First-principles data

Crystal, Symmetry, System, Functional, Remark, Result
interstitial C in a stack of amorphous SiO2 between Mo(110) electrodes with 1.8 more O per nm², -, "electrode outer plane, interface 1, 8.9×10¹³/cm²", LAK, one site in one model; includes a wider rearrangement of the stack; not checked against measurements, formation energy at the electrode's Fermi level (against graphite) -0.08 eV
dissociative electron capture by gaseous BiI2 to give BiI + I⁻, -, -, ωB97M-V//ωB97X-D3(BJ), not checked against measurements, thermochemical threshold at 0 K -1.31 eV
gaseous HfCl2(NEt2)⁻, -, anion of: dichloro(diethylamido)hafnium, ωB97M-V//ωB97X-D3(BJ), -, multiplicity of the most stable spin state 1
ZnInGaO4, R3m, "cobalt incorporated on the indium sublattice, ordered cell, neutral defect", DFT (PBEsol), its small supercell probably lowers the symmetry, on-site force constant of Co along the softest direction 21.9 eV/Å²; on-site force constant of Co along the intermediate principal axis 23.1 eV/Å²; on-site IFC of Co (stiffest axis) 23.3 eV/Å²
Al, Fm-3m, "pair of N atoms occupying interstitial sites, 108-site cell, d(N–N) = 2.84 Å, 1 host neighbor in common, CN(N–Al) = 4 for each", DFT (r2SCAN), -, excess relaxation volume of the pair over the two separated defects combined -0.2 Å³; max. displacement of a matrix atom 0.17 Å; Bader charge on N -2.46 e; minimum N-Al distance 1.85 Å
the reaction SiH2N(C(CH3)(NCH3))(CH3)* → Me-amd* + SiH2* on Si-terminated MnP-type RhSi(011) (axes b < a < c), -, "Me-amd: N,N'-dimethylacetamidinate", optB88-vdW//rev-vdW-DF2, the same calculation in rev-vdW-DF2 missed its lab check, transition-state energy relative to the adsorbed reactant 0.44 eV
InAs (F-43m) with Sn on 3.12% of the In sites (5.6×10²⁰ cm⁻³), -, "periodic array of neutral dopants, at the undoped r2SCAN+rVV10 lattice, no spin-orbit coupling", HSE06 on r²SCAN geometries, this method missed its lab check, "computed E_g(doped) − E_g(undoped), taken between host-like band edges -0.077 eV"
monoclinic (P21/c) HfO2, -, stress-free, DFT-LDA, not checked against measurements, energy relative to the polar orthorhombic Pca2_1 phase -49.6 meV per formula unit
dissociation of adsorbed MoBr4 into adsorbed MoBr3 and Br on Br-precovered Mo(110) (5.3 Br atoms per nm²), -, slab area 1.12 × 10⁻¹⁴ cm² per cell, r²SCAN+rVV10//rev-vdW-DF2, "the same calculation in rev-vdW-DF2 missed its lab check on clean surfaces' barriers; the barrier may be too high, as the path starts above the reactants' lowest state; no saddle, and the path may rise further", E_max of the proposed path vs. gas-phase reactant -3.12 eV
bare Ru(0001), -, "reaction [C4H9S]* + HfCp(NMe2)3 → NMe2* + [C4H9S]Hf(C5H5)(NMe2)2 (HfCp(NMe2)3 = (cyclopentadienyl)tris(dimethylamido)hafnium) at a full inhibitor layer of butanethiol (bound by BuSH → C4H9S* + ½ H2; 5.7 per nm²), 1.57 nm² cell", r²SCAN+rVV10, "not checked against measurements; a structure isn't fully relaxed; a surface atom is drawn up, over an unknown barrier; an inhibitor lifts off the surface, over an unknown barrier; from a constrained structure, not a true saddle", ΔE‡ relative to the separated reactants 5.76 eV; activation energy from the adsorbed state 6.46 eV
electron-impact ion-pair formation from gas-phase TeOF3 giving TeOF2⁺ and F⁻, -, -, CCSD(T)//ωB97X-D3(BJ), not checked against measurements, thermochemical threshold at 0 K 9.60 eV
gas-phase ion-pair formation e⁻ + GeH2(vinyl) → GeH(vinyl)⁺ (rearranged) + H⁻ + e⁻, -, -, B2GP-PLYP-D3(BJ)//ωB97X-D3(BJ), not checked against measurements, thermochemical threshold at 0 K 9.04 eV